reaction Rh(C2H4)2(Cp)* → Rh(C2H4)(Cp)* + C2H4* on Rh(111) precovered with 3.8 NH per nm², 1.57 nm² cell | optB88-vdW//rev-vdW-DF2 (remark: the same calculation in rev-vdW-DF2 missed its lab check on clean surfaces' barriers; only an estimate, as no saddle converged) | activation energy from the adsorbed reactant: 1.07 eV | ΔE_TS relative to the clean surface (gas-phase reference for both): 0.01 eV
reaction Ir(cyclo[CCHCHCHCH])(C2H4)2* → Ir(C2H4)2* + cyclo[CCHCHCHCH]* on Si-terminated IrSi(011) (axes b < a < c) | r²SCAN+rVV10//rev-vdW-DF2 (remark: the same calculation in rev-vdW-DF2 missed its lab check) | activation energy from the adsorbed reactant: 0.92 eV
the reaction SiICH2CHCH2* → SiCH2CHCH2* + I* on Ni-terminated δ-Ni2Si(100) (axes b < a < c) | r²SCAN+rVV10//rev-vdW-DF2 (remark: the same calculation in rev-vdW-DF2 missed its lab check) | activation energy from the adsorbed reactant: 0.09 eV
CH2CCHC* dissociation to CH2CCC* + H* on the NiSi(111) surface exposing both Ni and Si | rev-vdW-DF2 (remark: this method missed its lab check) | activation energy from the adsorbed reactant: 1.50 eV
reaction C6H6* → cyclo[CCHCHCHCHCH]* + H* on Si-terminated tetragonal MoSi2(112) precovered with 16.9 Si per nm², 1.24 nm² cell | RPBE//rev-vdW-DF2 (remark: the surface itself rearranges; the layer rearranges into a lower form than its reference; the layer has a lower arrangement that the search missed; counts from the reactant's rearranged layer; the top may be too high, as its layer is in a higher form than the reactant's; the reactant is unbound in this method, so this means little) | activation energy from the adsorbed reactant: 1.82 eV
H2O(ads) → OH(ads) + H(ads) on the Cu(111) surface | optB88-vdW//rev-vdW-DF2 (remark: the same calculation in rev-vdW-DF2 missed its lab check) | activation energy from the adsorbed reactant: 1.28 eV | apparent activation barrier, referenced to the gas-phase reactant: 0.96 eV
the reaction cyclo[CH(SiH3)CHCHCHCH]* → cyclo[CH(SiH2)CHCHCHCH]* + H* on Si-terminated TiSi(210) (axes b < c < a) | r²SCAN+rVV10//rev-vdW-DF2 (remark: the same calculation in rev-vdW-DF2 missed its lab check) | activation energy from the adsorbed reactant: 0.22 eV | apparent activation barrier, referenced to the gas-phase reactant: -1.55 eV
reaction Ru(dmbd)(CO)* → Ru(dmbd)* + CO* on Ru(10-15), dmbd: 2,3-dimethylbutadiene | r²SCAN+rVV10//rev-vdW-DF2 (remark: the same calculation in rev-vdW-DF2 missed its lab check) | activation energy from the adsorbed reactant: 0.29 eV